Computed values

formula & space group & system & method & specific surface energy [J/m2] \\
\hline
Ba$_2$SrWO$_6$ & C2/m & (3 1 $\bar{1}$) face & r2SCAN meta-GGA & 0.86 \\
Ta4SiB & P4/mcc & (221) surface & r2SCAN meta-GGA & 3.30 \\
MgSO4 & Cmcm & (011) surface & r2SCAN meta-GGA & 0.62 \\
double perovskite Ba2MgWO6 & Fm-3m & (111) surface & r²SCAN+rVV10 & 1.46 \\
Fe$_8$Al$_3$ & R$\bar{3}$m & (01$\bar{1}$2) face & r2SCAN meta-GGA & 2.28 \\
RbScPo$_2$ & R$\bar{3}$m & (10$\bar{1}$1) face & r2SCAN meta-GGA & 0.30 \\
SrCaYRuO$_6$ & Pc & (0 0 1) face & r2SCAN meta-GGA & 1.19 \\
KHf$_3$Te$_6$ & C2/m & (0 0 1) face & r2SCAN meta-GGA & 0.15 \\
PbSe & Pm-3m & (221) surface & r²SCAN+rVV10 & 0.23 \\
Ag3SbO4 & P4122 & (110) surface & r2SCAN meta-GGA & 0.69 \\
Ga3PSe3 & Pmn21 & (110) surface & r²SCAN+rVV10 & 0.63 \\
ordered In$_{0.75}$Ga$_{0.25}$As & P$\bar{4}$3m & (2 1 0) face & r²SCAN+rVV10 & 0.61 \\